{"compound": "PbAl2ZrO6 (lead aluminum zirconium oxide)", "space_group": "Imm2, #44", "system": "(010) in-plane biaxial strain of -1.5%", "method": "SevenNet-l3i5 (machine-learned potential)", "strain-induced change in total energy [meV/atom]": 4.212, "mean in-plane normal stress in the tension-positive convention [GPa]": -4.199}
{"compound": "antiperovskite Ca3PbO", "space_group": "Pm-3m", "method": "HSE06", "calculated min. direct gap [eV]": 0.488}